Computed values

Calculations on the reaction Hf(C2H5)4* → Hf vacancy + Hf(C2H5)4(g) at a top Hf atom (originally bonded to 5 F and 1 O) on am-HfO2 with 6.7 F per nm² of surface (1.19 nm² cell) with HSE06-D3(BJ)//r²SCAN+rVV10 (remark: not checked against measurements; a state may be metastable; one patch of a glass that a learned potential made; the surface is metastable, as it has a lower form) yield an E_des of the etch product of 3.04 eV.
With rev-vdW-DF2//r²SCAN+rVV10, we obtain for the reaction ZrBr2* + 2 F* → Zr vacancy + ZrF2Br2(g) at a top Zr atom (originally bonded to 6 F) on β-ZrF4(-111) surface (1.80 nm² cell) (remark: not checked against measurements; a state may be metastable) an E_des of the etch product of 1.57 eV.
With rev-vdW-DF2//r²SCAN+rVV10, we obtain for the reaction Hf(py)2* + 4 F* → HfF4(py)2(g) (py = pyridine) at the added Hf atom (originally bonded to 6 F) on HfF4(100) with one added HfF4 unit (1.52 nm² cell) (remark: not checked against measurements) an E_des of the etch product of 2.35 eV.
Calculations on the reaction Al(PMe3)* + 3 F* → Al vacancy + AlF3(PMe3)(g) at a top Al atom (originally bonded to 5 F) on surface site with coordination number 5 on α-AlF3(01-12) (1.92 nm² cell) with r²SCAN+rVV10 (remark: not checked against measurements) yield an E_des of the etch product of 6.18 eV.
With RPBE//r²SCAN+rVV10, we obtain for the reaction Al(acac)3* → Al vacancy + Al(acac)3(g) at a top Al atom (originally bonded to 2 O and 2 F) on am-Al2O3 with 7.2 F per nm² of surface (1.11 nm² cell) (remark: not checked against measurements; a state may be metastable; crowded by its periodic images; one patch of a glass that a learned potential made; the surface is metastable, as it has a lower form) an E_des of the etch product of -0.69 eV.
With RPBE//r²SCAN+rVV10, we obtain for the reaction Hf(CF3COO)4* + 4 H* (on O) → Hf vacancy holding 4 H + Hf(CF3COO)4(g) at a top Hf atom (originally bonded to 6 O) on adsorbate-free m-HfO2(-111) (1.31 nm² cell) (remark: not checked against measurements; a state may be metastable) an E_des of the etch product of 1.26 eV.
Calculations on the reaction Hf(PMe3)2* + 4 F* → Hf vacancy + HfF4(PMe3)2(g) at a top Hf atom (originally bonded to 6 F) on HfF4 in the amorphous phase (1.39 nm² cell) with ωB97M-V//r²SCAN+rVV10 (remark: not checked against measurements; a state may be metastable; one site of one small amorphous model) yield an E_des of the etch product of 3.43 eV.